According to DFT-r2SCAN, HfTiPt₂W₂ (Imm2, No. 44) has a lowest optical phonon at the zone centre (negative if imaginary) of 17.43 cm⁻¹. At the PET-OMat-S (machine-learned potential) level, tetragonal silicon(IV) sulfide (I4̄2d, No. 122) (+1.6% biaxial strain in the (001) plane) shows a lowest optical phonon at the zone centre (negative if imaginary) of 136.7 cm⁻¹, a mean lattice thermal conductivity at 300 K of 12.61 W/(m K), a lattice thermal conductivity across the c axis at 300 K of 12.38 W/(m K), a lattice thermal conductivity along the c axis at 300 K of 13.07 W/(m K) and a mean lattice thermal conductivity at 300 K with a single isotope of each element of 12.79 W/(m K). According to PET-OMAD-S (machine-learned potential), Cs2SiH6 (Fm-3m) has a lowest optical phonon at the zone centre (negative if imaginary) of 67.00 cm⁻¹. At the r2SCAN+D3(BJ) level, TiP₂O₆F₂ (P3̄m1, No. 164) (+1.5% biaxial strain in the (0001) plane, other dimensions held) shows a lowest optical phonon at the zone centre (negative if imaginary) of 37.43 cm⁻¹. At the DFT-PBEsol level, In₄P₃Sb (P4̄3m, No. 215) shows a lowest optical phonon at the zone centre (negative if imaginary) of 52.08 cm⁻¹, a mean lattice thermal conductivity at 300 K of 16.62 W/(m K) and a mean lattice thermal conductivity at 300 K with a single isotope of each element of 16.70 W/(m K). According to DFT-PBEsol, Ti₂Cr (Cmcm, No. 63) (-1% biaxial strain in the (001) plane) has a lowest optical phonon at the zone centre (negative if imaginary) of 114.5 cm⁻¹. According to HSE06+D3(BJ), LiSO3F (C2/m) (+0.75% biaxial strain in the (001) plane) has a lowest optical phonon at the zone centre (negative if imaginary) of 13.95 cm⁻¹. According to DFT-r2SCAN, TiAuZnGa (Pmmm, No. 47) has a lowest optical phonon at the zone centre (negative if imaginary) of 91.29 cm⁻¹. At the DFT-PBEsol level, CdHg₅Se₂Te₄ (Cm, No. 8) (at 3 GPa) shows a lowest optical phonon at the zone centre (negative if imaginary) of 11.23 cm⁻¹. At the DFT-PBEsol level, cadmium zirconate (Pnma, No. 62) shows a lowest optical phonon at the zone centre (negative if imaginary) of -35.70 cm⁻¹, a mean electronic relative permittivity of 5.477 and a long-wavelength refractive index (mean over directions) of 2.340. At the PET-OMat-S (machine-learned potential) level, LaAg₂Si₂ (I4/mmm, No. 139) shows a lowest optical phonon at the zone centre (negative if imaginary) of 92.57 cm⁻¹. At the DFT-HSE06 level, Mn2Bi (P4/nmm) (remark: not the ground state) shows a lowest optical phonon at the zone centre (negative if imaginary) of 46.31 cm⁻¹. At the DFT-HSE06 level, wolframite nickel tungsten oxide (+3% biaxial strain in the (100) plane, other dimensions held) (remark: not the ground state) shows a lowest optical phonon at the zone centre (negative if imaginary) of 76.50 cm⁻¹. According to HISS, Ti2As (I4/mmm) has a lowest optical phonon at the zone centre (negative if imaginary) of 124.3 cm⁻¹. At the DFT-r2SCAN level, Sc₃PS₂ (Immm, No. 71) shows a lowest optical phonon at the zone centre (negative if imaginary) of 152.0 cm⁻¹. At the DFT-HSE06 level, Na₂HgBr₃Cl (Cm, No. 8) shows a lowest optical phonon at the zone centre (negative if imaginary) of 10.41 cm⁻¹.